Relaxed structures from a DFT study of Sb on Si's site next to Sn on Ge's site in SiGe (F-43m); an ordered alloy

They can include metastable forms, forms that only their symmetry keeps from distorting, and reference structures, such as a clean host or a free molecule. Many lattices were held, and may come from another functional. Learned potentials proposed many of the starting structures, and made any amorphous part.

A supercell with the defect (107 Ge, 1 Sb, 107 Si and 1 Sn atoms, charge +1), relaxed in r2SCAN:
216
Lattice="-0.0001 0 -16.6403 16.6402 0 0.0001 0 -16.6402 0" pbc="T T T"
Ge 11.089 -16.638 -16.638
Ge 8.322 -13.865 -16.638
Ge 13.845 -13.844 -16.633
Ge 5.55 -11.092 -16.638
Ge 11.088 -11.09 -16.636
Ge 16.638 -11.09 -16.637
Ge 2.776 -8.325 -16.637
Ge 8.325 -8.327 -16.636
Ge 13.863 -8.326 -16.637
Ge 0.002 -5.59 -16.611
Ge 5.571 -5.571 -16.632
Ge 11.088 -5.551 -16.637
Ge 8.324 -2.776 -16.637
Ge 13.824 -2.774 -16.611
Ge 16.514 -16.497 -16.499
Ge 2.919 -2.903 -16.495
Si 12.473 -15.251 -15.252
Si 4.164 -12.476 -15.25
Si 9.705 -12.479 -15.251
Si 15.25 -12.472 -15.25
Si 6.934 -9.708 -15.251
Si 12.476 -9.708 -15.25
Si 4.162 -6.941 -15.251
Si 9.705 -6.937 -15.25
Si 9.705 -1.386 -15.25
Si 1.399 -15.202 -15.202
Si 6.937 -15.25 -15.25
Si 1.387 -9.708 -15.25
Si 15.248 -6.958 -15.23
Si 1.371 -4.199 -15.212
Si 6.942 -4.163 -15.249
Si 12.455 -4.165 -15.23
Si 4.212 -1.375 -15.201
Si 15.216 -1.402 -15.213
Ge 5.548 -13.866 -13.865
Ge 11.091 -13.864 -13.864
Ge 2.776 -11.092 -13.864
Ge 8.321 -11.094 -13.864
Ge 13.863 -11.092 -13.863
Ge 0 -8.335 -13.852
Ge 5.55 -8.324 -13.864
Ge 11.093 -8.322 -13.863
Ge 8.323 -5.552 -13.862
Ge 13.864 -5.55 -13.862
Ge 0.001 -2.773 -13.851
Ge 11.079 -2.774 -13.852
Ge 2.773 -0.002 -13.854
Ge 8.323 0.001 -13.863
Ge 13.845 -16.634 -13.844
Ge 16.633 -13.836 -13.835
Ge 2.782 -5.571 -13.842
Ge 5.58 -2.782 -13.834
Si 9.705 -15.251 -12.48
Si 4.164 -15.25 -12.477
Si 15.25 -15.249 -12.472
Si 1.39 -12.464 -12.465
Si 6.934 -12.479 -12.48
Si 12.477 -12.479 -12.48
Si 4.162 -9.708 -12.479
Si 9.706 -9.707 -12.479
Si 15.25 -9.711 -12.473
Si 1.385 -6.948 -12.466
Si 6.934 -6.936 -12.479
Si 12.477 -6.936 -12.477
Si 4.164 -4.163 -12.472
Si 9.702 -4.164 -12.472
Si 15.248 -4.165 -12.475
Si 1.387 -1.386 -12.468
Si 6.95 -1.383 -12.464
Si 12.466 -1.388 -12.467
Ge 11.088 -16.637 -11.09
Ge 16.638 -16.638 -11.09
Ge 2.776 -13.865 -11.092
Ge 8.32 -13.865 -11.093
Ge 13.863 -13.863 -11.092
Ge -0.002 -11.09 -11.09
Ge 5.55 -11.094 -11.093
Ge 11.093 -11.093 -11.092
Ge 2.778 -8.327 -11.089
Ge 8.322 -8.322 -11.092
Ge 13.864 -8.321 -11.091
Ge 0 -5.55 -11.091
Ge 5.551 -5.552 -11.091
Ge 11.094 -5.551 -11.091
Ge 2.777 -2.776 -11.089
Ge 8.325 -2.776 -11.089
Ge 13.863 -2.774 -11.09
Ge 5.55 0.001 -11.091
Si 6.934 -15.251 -9.708
Si 1.386 -15.249 -9.709
Si 12.475 -15.249 -9.709
Si 4.162 -12.479 -9.708
Si 9.706 -12.478 -9.708
Si 15.249 -12.471 -9.713
Si 1.388 -9.712 -9.712
Si 6.934 -9.707 -9.707
Si 12.478 -9.706 -9.707
Si 4.163 -6.937 -9.708
Si 9.707 -6.935 -9.706
Si 15.251 -6.935 -9.707
Si 1.387 -4.163 -9.708
Si 6.941 -4.164 -9.712
Si 12.477 -4.162 -9.707
Si 4.164 -1.386 -9.708
Si 9.701 -1.385 -9.712
Si 15.25 -1.385 -9.708
Ge 2.776 -16.638 -8.325
Ge 8.324 -16.637 -8.326
Ge 13.862 -16.637 -8.326
Ge -0.001 -13.852 -8.335
Ge 5.549 -13.865 -8.323
Ge 11.092 -13.864 -8.321
Ge 2.777 -11.09 -8.326
Ge 8.321 -11.093 -8.321
Ge 13.864 -11.092 -8.321
Ge 5.55 -8.322 -8.32
Ge 11.094 -8.32 -8.32
Ge 16.638 -8.336 -8.336
Ge 2.777 -5.551 -8.325
Ge 8.322 -5.551 -8.32
Ge 13.865 -5.549 -8.321
Ge -0.001 -2.775 -8.327
Ge 5.562 -2.774 -8.334
Ge 11.078 -2.776 -8.336
Si 15.246 -15.228 -6.96
Si 1.39 -6.964 -6.964
Si 4.184 -4.165 -6.959
Si 12.449 -1.382 -6.964
Si 4.162 -15.251 -6.941
Si 9.704 -15.249 -6.938
Si 1.384 -12.466 -6.948
Si 6.934 -12.479 -6.936
Si 12.476 -12.476 -6.937
Si 4.163 -9.708 -6.938
Si 9.707 -9.706 -6.936
Si 15.25 -9.706 -6.937
Si 6.936 -6.936 -6.936
Si 12.479 -6.933 -6.934
Si 9.706 -4.162 -6.936
Si 15.254 -4.159 -6.94
Si 1.386 -1.387 -6.947
Si 6.947 -1.388 -6.947
Ge 0 -16.61 -5.592
Ge 5.57 -16.633 -5.569
Ge 11.088 -16.637 -5.551
Ge 8.322 -13.863 -5.55
Ge 13.863 -13.862 -5.55
Ge 2.78 -13.844 -5.569
Ge -0.001 -11.091 -5.55
Ge 5.551 -11.092 -5.55
Ge 2.776 -8.326 -5.551
Ge 0 -5.592 -5.591
Ge 2.803 -2.773 -5.589
Ge 8.323 -2.774 -5.55
Ge 13.822 -2.773 -5.591
Ge 11.093 -11.092 -5.55
Ge 8.323 -8.321 -5.549
Ge 13.865 -8.321 -5.548
Ge 5.551 -5.55 -5.55
Ge 11.093 -5.549 -5.548
Si 1.489 -4.271 -4.271
Si 15.14 -1.28 -4.273
Si 1.368 -15.212 -4.198
Si 6.941 -15.249 -4.163
Si 12.453 -15.228 -4.167
Si 4.164 -12.472 -4.163
Si 9.701 -12.471 -4.165
Si 15.247 -12.472 -4.167
Si 1.387 -9.708 -4.164
Si 6.941 -9.711 -4.164
Si 12.477 -9.706 -4.163
Si 4.184 -6.958 -4.165
Si 9.706 -6.935 -4.162
Si 15.254 -6.939 -4.16
Si 6.939 -4.165 -4.165
Si 12.474 -4.159 -4.16
Si 4.2 -1.402 -4.198
Si 9.705 -1.385 -4.164
Ge 2.913 -16.498 -2.899
Sn 16.513 -2.897 -2.901
Ge 8.324 -16.638 -2.775
Ge 13.822 -16.61 -2.774
Ge 11.078 -13.852 -2.774
Ge 0 -13.849 -2.774
Ge 5.578 -13.836 -2.781
Ge 2.776 -11.09 -2.775
Ge 8.324 -11.09 -2.775
Ge 13.863 -11.091 -2.774
Ge -0.001 -8.327 -2.775
Ge 5.561 -8.335 -2.773
Ge 11.078 -8.336 -2.775
Ge 2.802 -5.59 -2.772
Ge 8.323 -5.55 -2.773
Ge 13.822 -5.592 -2.773
Ge 5.563 -2.773 -2.772
Ge 11.087 -2.775 -2.775
Si 4.211 -15.202 -1.375
Si 9.705 -15.249 -1.387
Si 15.215 -15.212 -1.406
Si 1.387 -12.468 -1.387
Si 6.949 -12.464 -1.383
Si 12.466 -12.466 -1.389
Si 4.164 -9.708 -1.387
Si 9.701 -9.712 -1.386
Si 15.25 -9.708 -1.386
Si 12.449 -6.964 -1.383
Si 1.386 -6.947 -1.387
Si 6.947 -6.948 -1.389
Si 4.202 -4.199 -1.402
Si 9.706 -4.163 -1.386
Si 6.946 -1.386 -1.386
Si 12.466 -1.387 -1.388
Si 15.143 -4.271 -1.284
Sb 1.46 -1.318 -1.312
Ge 2.773 -13.854 -0.001
Ge 5.56 -0.001 -0.001
